Computed values

crystal & symmetry & functional & theoretical E$_{onset}$ − E$_{g}$ [eV] & absorption threshold for vertical transitions at α = 10 μm⁻¹ [eV] & optical absorption coefficient for vertical transitions at a wavelength of 589 nm [per μm] & ideal solar conversion efficiency of a 0.5 micron thick PV cell without phonon-assisted absorption [%] \\
\hline
Tl$_{2}$MnGeSe$_{4}$ & I-42m, tetragonal & r²SCAN+rVV10 shifted to the HSE06 gap & 0.70 & 2.29 & 6.0 & 15.9 \\
CaLaAsSe & R3m, rhombohedral & r²SCAN+rVV10 shifted to the HSE06 gap & 0.49 & 2.03 & 13 & 17.9 \\
Sr2BiTaO6 & P4mm & r²SCAN shifted to the HSE06 gap + spin-orbit coupling & 0.07 & 2.48 & 0.00 & 15.2 \\
RbHgSe & Pmm2, orthorhombic & r²SCAN+rVV10 shifted to the HSE06 gap & 0.38 & 3.23 & 0.00 & 7.2 \\
SrLuAgS3 & C2/m & r²SCAN shifted to the HSE06 gap & 0.88 & 3.71 & 0.13 & 9.7 \\
Cs$_{2}$PtPa$_{3}$O$_{12}$ & R-3m, rhombohedral & r²SCAN shifted to the HSE06 gap & 0.11 & 1.20 & 28 & 22.6 \\
KRhIO6 & P312 & r²SCAN shifted to the HSE06 gap & 0.05 & 2.11 & 9.6 & 21.3 \\
Ag$_{3}$RhF$_{6}$ & C2/m, monoclinic & r²SCAN shifted to the HSE06 gap & 0.71 & 4.25 & 0.00 & 3.1 \\